Calculated properties

La₂Ag₄ZnIn₃ [Amm2], sheared by +6.75% between the [100] and [010] axes
functional: HSE06
calculated band gap: 0.0 eV

PdNiO₂ [R-3m], biaxially strained by -1% in the (0001) plane
functional: PBEsol+DMFT
max. long-lived d moment (PM state): 1.033 Bohr magnetons
largest instantaneous d-shell magnetic moment: 1.516 Bohr magnetons
effective mass enhancement: 2.939

TiRh₄ [I4/m]
functional: PET-MAD-S 1.6 (machine-learned potential)
remark: without LO-TO splitting
highest phonon wavenumber at q = 0 (without LO–TO splitting): 213 cm⁻¹

ordered In₀.₂Ga₀.₈P [R3m], uniaxial [0001] strain of +1%
functional: r²SCAN
lowest zone-center optical phonon frequency (negative if imaginary): 50.30 cm⁻¹
⟨ε∞⟩: 9.565
polarization-averaged long-wavelength refractive index: 3.093